Simulation summary

ordered SrSi0.25Ge0.75F (#6)
functional: HSE06 hybrid DFT
E_f: -2.24 eV/atom

VPd (Pnma)
functional: DFT (PBEsol)
E_f: -0.18 eV/atom

sodium silver sulfide (NaAg3S2) (#227)
functional: MACE-MPA-0 (machine-learned potential)
E_f: -0.36 eV/atom

intermetallic TiNb5Mo6 (#71)
functional: PET-MAD-S 1.6 (machine-learned potential)
E_f: -0.10 eV/atom